Simulation summary

Formula & Space group & Case & measured & Method & Remark & Result \\
\hline
NbAl & P4/nmm & - & - & SevenNet-l3i5 (machine-learned potential) & - & shear modulus (Hill average) 39.37 GPa; Young's modulus (Hill average) 107.2 GPa; elastic constant C11 151.3 GPa; elastic constant C12 121.2 GPa; elastic constant C13 95.10 GPa; elastic constant C33 258.1 GPa \\
monoclinic Ba₂Ir₂AlIn₇ & P2/m, no. 10 & - & - & HISS & - & density of states within about 0.4 eV of the Fermi level 0.255 states/eV per atom; energy of mixing from BaIrIn4 and BaIrAl4 in the Pmma structure -39.11 meV/atom \\
Pd8Au2Te & C2/m & - & - & PBEsol+DMFT & - & largest lasting moment of a d shell in the paramagnet 0.029 μB; largest instantaneous moment of a d shell 0.667 μB; mass enhancement of the quasiparticles 1.070 \\
HfNi2As2 & P-3m1 & Pt substituting for Ni, 1 in 12 & - & DFT (r2SCAN) & - & lattice constant a 3.966 Å; lattice constant c 5.892 Å; mean distance from the doped site to its 4 nearest neighbours 2.455 Å; change in volume per atom 1.464 % \\
cubic perovskite rubidium manganese trichloride & - & neutral Va_Mn center, 40 atoms per supercell & - & PBEsol+DMFT & - & largest lasting moment of a d shell in the paramagnet 4.830 μB; largest instantaneous moment of a d shell 4.846 μB \\
orthorhombic Zr₂Zn₃ & Cmcm, no. 63 & (001) facet, 4.2 Å slab & - & DFT (r2SCAN) & - & density of states within about 0.2 eV of the Fermi level 1.014 states/eV per atom \\
hcp gold & P6₃/mmc, no. 194 & (112̄0) facet, 7.1 Å slab & bulk Au (Fm-3m): band gap = 0 eV (a metal, no gap) & HSE03 & - & theoretical band gap 0.00 eV \\
cubic LiPd₂ & Fd3̄m, no. 227 & neutral Va_Pd center, 24-atom cell, Li-rich growth conditions & - & DFT (PBEsol) & doubtful & defect formation energy 1.25 eV \\
tetragonal CaMgAu₅ & I4̄m2, no. 119 & - & - & DFT (r2SCAN) & - & density of states within about 0.4 eV of the Fermi level 0.328 states/eV per atom \\
hexagonal La₃Au₂Ag₃ & P6̄2m, no. 189 & (101̄0) facet, 6.4 Å slab & - & DFT (r2SCAN) & - & mean distance to the nearest neighbour 3.005 Å; distance between the film's outermost nuclei 4.660 Å; shortest distance between two atoms 2.890 Å \\
Ta3Al & Pm-3n & - & - & r2SCAN+rVV10 & - & density of states within about 0.4 eV of the Fermi level 1.127 states/eV per atom \\
hexagonal Zr₅Sb₃ & P6₃/mcm, no. 193 & neutral Sb_Zr center (5-fold site), 48 atoms per supercell & - & SCAN+rVV10 & - & density of states within about 0.4 eV of the Fermi level 0.662 states/eV per atom \\
TiSnSe4 & P2/c & sheet, 1 layer & - & rVV10 & - & theoretical band gap 0.34 eV \\
LaAl2Si2 & P-3m1 & neutral Si vacancy, 45-atom cell & - & MS-B86bl & - & density of states within about 0.4 eV of the Fermi level 0.381 states/eV per atom \\
rhombohedral SrNi₂TeO₆ & R3, no. 146 & - & - & TASK & - & largest spin moment on one atom 1.637 μB \\
MnFe₂PdNi₂ & - & (110) slab, ca. 7 Å thick, in the ordered crystal's own setting, outermost Mn sites occupied by Co & - & DFT (r2SCAN) & - & net moment 1.82 μB per atom \\